Calculated properties

| crystal | case | method | remark | result |
|---|---|---|---|---|
| amorphous InGaZnO4 of low density (5.24 g/cm³) | O atom (bonded to 3 In; 2.79 Å from the defect) at an O vacancy holding one H (charge +1; as H on metal; the missing O was bonded to 2 In and 1 Ga; nearest metals In at 2.0 Å, Ga at 2.0 Å, In at 2.1 Å, Ga at 3.0 Å and In at 3.5 Å) | DFT-r2SCAN | not checked against measurements; a learned potential made the glass; without the cell's charged background, about 0.2 eV higher per unit of positive charge; with the core hole its sign may differ | initial-state ΔBE(O 1s) vs. the O mean in the defect-free film -0.54 eV; initial-state oxygen 1s core-electron binding energy minus that of the same atom without the defect -0.05 eV |
| W(110) (clean surface) | reaction Hacac → C5H7O2* + H* (by C-H scission; Hacac = acetylacetone (enol)), 1.13 nm² periodic slab model | r²SCAN+rVV10 | - | dTS(C–H) of the bond cleaved in the reaction 1.46 Å; lower limit on the imaginary-mode wavenumber at the TS 953 cm⁻¹; ZPE correction to ETS (reference: separated reactants) -0.18 eV |
| adsorbate-free monoclinic HfO₂(1̄11) surface | ordered monolayer of the sulfonic acid C18H38O3S (R-SO3H → RSO3* + H*, R = octadecyl, H* on a surface anion), 4.58 molecules/nm², 2 per cell | BEEF-vdW on rev-vdW-DF2 geometries | this kind of calculation missed its lab check; such changes were mostly too negative | vacuum level shift ΔE_vac on coating, excluding band bending -0.56 eV |
| methylated amorphous SiO2 (a model of SiOCH), with 2.8 Si-CH3 and 1.4 OH per nm² | tricarbonyl(2,3-dimethylbutadiene)ruthenium adsorbed on a full inhibitor layer of acetic acid (bound by AcOH + OH* → C2H3O2* + H2O; 0.7 per nm²), 1.45 nm² cell, gas at 10 Pa | transition-state theory on ωB97M-V//r²SCAN+rVV10 | not checked against measurements; one patch of a glass that a learned potential made; the slab may have a lower form; with estimated vibrations | log10(equilibrium coverage) of the molecularly adsorbed species at 250 °C, as a fraction of sites and with reactions neglected -8.9 |